We ran derived from the RPA on formation and cohesion (on PBEsol's orbitals) on CsCl-type MgPd and found that its ΔE_f per Mg atom (RPA) is -1.49 eV.

When tetragonal MgCoSi (P4/nmm) is calculated with derived from the RPA on formation and cohesion (on PBEsol's orbitals), the ΔE_f per Mg atom (RPA) is -0.98 eV.

When half-Heusler MgNiSb is calculated with derived from the RPA on formation and cohesion (on PBEsol's orbitals), the ΔE_f per Mg atom (RPA) is -1.34 eV.

When half-Heusler MgAuSn (F-43m) is calculated with derived from the RPA on formation and cohesion (on PBEsol's orbitals), the ΔE_f per Mg atom (RPA) is -1.37 eV.